Simulation summary

Task: estimate the DFT-HSE06 result for a neutral vacancy on the Rh sublattice in Al₃NiRhIr (space group P3m1, no. 156) (relative to the pure elements, supercell of 36 atoms) (remark: doubtful: it includes the strain energy of another functional's geometry).
Answer: E_f 1.7 eV

Task: estimate the MACE-MPA-0 (machine-learned potential) result for the (100) surface of Fe4Co3 (space group I4/mmm) (5.6 Å film).
Answer: surface energy per unit area 2.6 J m-2

Q: What does DFT-r2SCAN give for a neutral vacancy on the Rh sublattice in Rh₄LaMg (space group F4̄3m, no. 216) (relative to the pure elements, supercell of 24 atoms)?
A: The E_f is 1.4 eV.

Task: estimate the DFT-PBEsol result for a sheet of WSSe (space group Pmma, no. 51) (layer count 2).
Answer: ionization potential (IP) 5.2 eV

Q: What does DFT-r2SCAN give for Cl replacing O (site 2 of 3) in WPO₅ (space group C2/c, no. 15) (1 out of 20)?
A: The unit cell dimension a is 6.969 Å, the lattice constant b is 8.273 Å, the unit-cell edge length c is 7.287 Å, the d_avg (doped site to nearest atom) is 2.084 Å and the per-atom volume change ΔV/V0 is 4.042 %.

Q: What does vdW-DF2 give for V₃NbS₁₂ (space group P1, no. 1)?
A: The magnetization M is 0.0 μ_B/atom.

Task: estimate the mBEEF result for Mg replacing Sb (6-fold site) in Sb₄Te₃ (space group R3̄m, no. 166) (1 out of 16).
Answer: energy of substitution -1.6 eV

Task: estimate the TM result for a sheet of As₂SSe₂ (space group R3̄m, no. 166) (layer number N = 1) (remark: doubtful: it includes the strain energy of another functional's geometry).
Answer: formation enthalpy -0.1 eV/atom

Q: What does HSEsol give for InPdTiZr (space group P4mm, no. 99)?
A: The computed band gap is 0.0 eV.

Q: What does DFT-HSE06 give for a (110) film of Ti2WRh (about 9 Å thick, with Cr for the outermost Ti)?
A: The computed band gap is 0.0 eV.

Q: What does DFT-HSE06 give for Ta replacing Nb (12-fold site) in Nb₅Se₄ (space group I4/m, no. 87) (1 out of 15)?
A: The energy of substitution is 0.3 eV.

Task: estimate the DFT-r2SCAN result for Tl substituting for Pb in Pb2FeNbO6 (space group I4/mmm) (1 in 6) (remark: not the ground state).
Answer: electronic DOS in a window of about ±0.4 eV centered on the Fermi energy 0.050 states/eV per atom, spin polarisation near the Fermi level 50.06 % and largest local magnetic moment (spin contribution) 4.028 μ_B

Task: estimate the DFT-PBEsol result for B replacing Te in A15 Nb₃Te (1 out of 8).
Answer: electronic DOS in a window of about ±0.4 eV centered on the Fermi energy 0.497 states/eV per atom

Task: estimate the MS2 result for Nb substituting for Bi in GeBi2Te4 (space group R-3m) (1 in 8).
Answer: total spin magnetic moment of the cell 2 μ_B and largest local magnetic moment (spin contribution) 1.608 μ_B

Task: estimate the r²SCAN+D3(BJ)-ATM+SOC result for a neutral Sb-on-Au antisite (8-fold site) in Ca4Au3Sb (space group I4/mmm) (32-atom cell).
Answer: electronic DOS in a window of about ±0.4 eV centered on the Fermi energy 0.342 states/eV per atom

Q: What does DFT-HSE06 give for the (010) surface plane of InMgLiO₃ (space group Imm2, no. 44) (8.6 Å thick)?
A: The computed lowest direct band-gap energy E_dir is 3.749 eV.

Q: What does r²SCAN+rVV10 give for SnLiBr₃ (space group Cmc2₁, no. 36)?
A: The computed lowest direct band-gap energy E_dir is 3.161 eV.

Task: estimate the N12-SX result for VHgO₃ (space group P1̄, no. 2).
Answer: computed lowest direct band-gap energy E_dir 3.144 eV

Q: What does DFT-PBEsol give for Pt replacing Ge in A15 niobium-germanium (space group Pm3̄n, no. 223) (1 out of 8)?
A: The energy of substitution is -0.5 eV.

Q: What does HSEsol give for the (100) surface of Mn2Ni4Zn3 (space group C2/m) (11.2 Å film)?
A: The electronic DOS in a window of about ±0.2 eV centered on the Fermi energy is 0.331 states/eV per atom, the spin polarisation near the Fermi level is -19.64 % and the largest local magnetic moment (spin contribution) is 4.224 μ_B.

Q: What does DFT-PBEsol give for K replacing Sr in tetragonal perovskite strontium hafnate (1 out of 6) (remark: doubtful: the moment doesn't fit the electron count, so bands are partly filled on this k-mesh)?
A: The total spin magnetic moment of the cell is 0.648 μ_B and the largest local magnetic moment (spin contribution) is 0.049 μ_B.

Q: What does DFT-PBEsol give for the (112̄0) surface plane of CoFeTi₂Sb₂ (space group R3m, no. 160) (6.2 Å thick)?
A: The avg. NN distance rNN is 2.414 Å, the film thickness (nucleus to nucleus) is 4.391 Å and the shortest interatomic distance d_min is 2.336 Å.

Task: estimate the HISS result for the (11-20) surface of CsScS2 (space group R3m) (5.7 Å film).
Answer: ionization potential (IP) 4.7 eV

Task: estimate the r²SCAN+D3(BJ) result for a sheet of BiZnCu (space group Cmcm, no. 63) (layer number N = 1).
Answer: electronic DOS in a window of about ±0.2 eV centered on the Fermi energy 0.233 states/eV per atom

Q: What does DFT-r2SCAN give for the (112̄0) surface plane of CdPb₃S₂Se₂ (space group R3̄m, no. 166) (6.2 Å thick)?
A: The conduction band minimum below the vacuum level is 4.3 eV.

Task: estimate the HISS result for the (110) surface plane of Fe₃Ta₂La (space group P4/mmm, no. 123) (6.4 Å thick) (remark: doubtful: it includes the strain energy of another functional's geometry).
Answer: surface energy per unit area 0.2 J m-2

Q: What does DFT-HSE06 give for neutral interstitial H in Ga₄CuRh₃Sr₂ (space group P4̄m2, no. 115) (relative to the pure elements, supercell of 30 atoms) (remark: doubtful: it includes the strain energy of another functional's geometry)?
A: The E_f is 0.1 eV.

Q: What does PET-MAD-S 1.6 (machine-learned potential) give for the (010) surface plane of Ti₅Sb (space group Cmmm, no. 65) (19.5 Å thick)?
A: The surface energy per unit area is 2.3 J m-2.

Task: estimate the mBEEF result for a (010) film of Y₆C₂NTe₃ (approximately 11 Å in thickness, {11-20}-oriented with respect to the parent hexagonal axes).
Answer: electronic DOS in a window of about ±0.2 eV centered on the Fermi energy 0.398 states/eV per atom

Task: estimate the SG4 result for V substituting for Ti (14-fold site) in Ti10Sn7 (space group P-31m) (1 in 20).
Answer: energy of substitution 0.7 eV

Q: What does PET-OMat-S+D3(BJ) (machine-learned potential) give for Rb5CuBi2 (space group R-3m)?
A: The isotropic shear modulus μ (Hill approximation) is 5.32 GPa, the polycrystalline Young's modulus (Hill) is 14.15 GPa, the elastic constant C11 is 26.56 GPa, the elastic constant C12 is 11.89 GPa, the elastic constant C13 is 3.58 GPa and the elastic constant C33 is 32.87 GPa.

Q: What does PBEsol0 give for neutral As on the Sb site (site 2 of 2) in Ga₇As₅Sb₂ (space group P1, no. 1) (supercell size: 28 atoms)?
A: The computed widest gap in the density of states around EF is 1.354 eV and the computed highest occupied to lowest unoccupied eigenvalue gap is 1.354 eV.